DFT results

Task: estimate the PBEsol on rescaled r²SCAN geometries result for cleavage on the (10-11) plane of tantalum mononitride (P-62m) (ε-type structure, 0.53 Å gap at the cleavage plane, N-terminated top and bottom) (remark: not checked against measurements; may be of another magnetic state).
Answer: relaxed cleavage energy (sum over both faces, 1×1 cell) 5.35 J/m2, ideal work of separation W_sep to create two unrelaxed surfaces 5.99 J/m2 and ideal cleavage strength (rigid separation, estimated at the opening where the r2SCAN stress peaks) 50.2 GPa

Q: What does r²SCAN+rVV10 with PBEsol's Born charges and ε∞ give for perovskite PbTiO3 ((110) film at +2% biaxial strain, space group P1, pseudocubic axes a ≤ b, single domain at 0 K and fixed strain) (remark: this method missed its lab check; the cell is polar, so this may be a frozen ferroelectric's response; r2SCAN+rVV10 missed a lab check of how strain shifts anatase's soft mode)?
A: The polarisation response to a 1 MV/cm field normal to the film, in the more polarisable sense is 6.81 μC cm⁻² and the ESD (1 MV/cm, field normal to film, softer sense) is 3.45 J/cm³.

Q: What does r2SCAN meta-GGA give for an In atom (bonded to 5 O; 3.61 Å from the defect) at an O vacancy holding one H (charge +1; as H on metal; the missing O was bonded to 2 Ga; nearest metals Ga at 1.8 Å, Ga at 2.0 Å, Ga at 2.7 Å, In at 3.3 Å and In at 3.6 Å) in amorphous In-Ga oxide (In:Ga = 1:2) (remark: such values missed their lab check, which had only other elements; a learned potential made the glass)?
A: The C_Q (e²qQ/h) of ¹¹⁵In is -237 MHz and the EFG tensor asymmetry is 0.78.

Task: estimate the HISS result for Zn on Sn's site in rutile SnO2 (P42/mnm) (net spin 3 μB at charge +1 and 2 μB at charge 0) (remark: the same atoms are lower as another defect; such values missed their lab check).
Answer: lattice relaxation energy in charge state +1, starting from the relaxed structure of charge state 0 1.35 eV, S_HR in charge state +1, from the geometry of charge state 0 45, effective vibrational quantum ħΩ at charge +1 along the generalized coordinate Q between charge states +1 and 0 26 meV, lattice relaxation energy in charge state 0, starting from the relaxed structure of charge state +1 1.38 eV, S_HR in charge state 0, from the geometry of charge state +1 42 and effective vibrational quantum ħΩ at charge 0 along the generalized coordinate Q between charge states +1 and 0 29 meV